First-principles data

## Mg8Si7PoF48 [R-3]
r2SCAN results
volume: 11.6 Å³ per atom